Simulation summary

PaCo2Ni in P4/mmm by DFT (r2SCAN) → reflectance (450 nm) 57 %, reflectance (550 nm) 53 %, reflectance (633 nm) 51 %, reflectance (650 nm) 51 %
orthorhombic BaRh3Si6 in Cmcm, #63 by DFT (r2SCAN) → reflectance (450 nm) 46 %, reflectance (550 nm) 47 %, reflectance (633 nm) 48 %, reflectance (650 nm) 48 %
Sc4NiRh2Au in R-3m by DFT (r2SCAN) → reflectance (450 nm) 30 %, reflectance (550 nm) 36 %, reflectance (633 nm) 50 %, reflectance (650 nm) 52 %
monoclinic Al3MgNi in P21/m, #11 by DFT (r2SCAN) → reflectance (450 nm) 66 %, reflectance (550 nm) 64 %, reflectance (633 nm) 64 %, reflectance (650 nm) 64 %
triclinic Ta2V4W5 in P-1, #2 by DFT (r2SCAN) → reflectance (450 nm) 54 %, reflectance (550 nm) 55 %, reflectance (633 nm) 57 %, reflectance (650 nm) 58 %
MgRuIr6 in P4/mmm by DFT (r2SCAN) → reflectance (450 nm) 74 %, reflectance (550 nm) 75 %, reflectance (633 nm) 74 %, reflectance (650 nm) 74 %
orthorhombic Ga3Pd5Sr2 in Ibam, #72 by DFT (r2SCAN) → reflectance (450 nm) 48 %, reflectance (550 nm) 60 %, reflectance (633 nm) 66 %, reflectance (650 nm) 66 %
orthorhombic InMg2Pd5 in Pbam, #55 by DFT (r2SCAN) → reflectance (450 nm) 59 %, reflectance (550 nm) 63 %, reflectance (633 nm) 66 %, reflectance (650 nm) 67 %
tetragonal Pt7Si2Zn in I4/mmm, #139 by DFT (r2SCAN) → reflectance (450 nm) 57 %, reflectance (550 nm) 62 %, reflectance (633 nm) 63 %, reflectance (650 nm) 62 %
orthorhombic Au10SnSr in Pmmm, #47 by DFT (r2SCAN) → reflectance (450 nm) 51 %, reflectance (550 nm) 55 %, reflectance (633 nm) 64 %, reflectance (650 nm) 66 %
orthorhombic Au2Zn in Cmcm, #63 by DFT (r2SCAN) → reflectance (450 nm) 60 %, reflectance (550 nm) 69 %, reflectance (633 nm) 80 %, reflectance (650 nm) 82 %
monoclinic As2BiPd in C2/m, #12 by DFT (r2SCAN) → reflectance (450 nm) 57 %, reflectance (550 nm) 56 %, reflectance (633 nm) 55 %, reflectance (650 nm) 55 %
orthorhombic Li4Sb4Sr3 in Immm, #71 by r²SCAN+rVV10 → reflectance (450 nm) 39 %, reflectance (550 nm) 33 %, reflectance (633 nm) 31 %, reflectance (650 nm) 31 %
tetragonal MoRu4Zr5 in P4/mmm, #123 by DFT (r2SCAN) → reflectance (450 nm) 50 %, reflectance (550 nm) 52 %, reflectance (633 nm) 57 %, reflectance (650 nm) 57 %
YIrB4 in I4/mmm by DFT (r2SCAN) → reflectance (450 nm) 45 %, reflectance (550 nm) 44 %, reflectance (633 nm) 42 %, reflectance (650 nm) 42 %
SrPd2P2 in P4/mmm by DFT (r2SCAN) → reflectance (450 nm) 34 %, reflectance (550 nm) 42 %, reflectance (633 nm) 42 %, reflectance (650 nm) 44 %